DFT results

Compound	Space group	Method	Remark	Formation energy referenced to the F4̄3m phases of SrAg₅ and SrCu₅ [meV/atom]
rhombohedral Ag₃Cu₂Sr	R3m	HSE06	doubtful: the cell and its end members may not have kept one structure	61.28